DFT-r2SCAN gives CaYS2 in #194 a ρ_ph(300 K) in the ab plane of 28.41 micro-ohm cm, an e-ph resistivity at room temperature (I ∥ c) of 29.41 micro-ohm cm, an e-ph coupling constant of 0.347 and an electron mean free path at room temperature of 6.970 nm.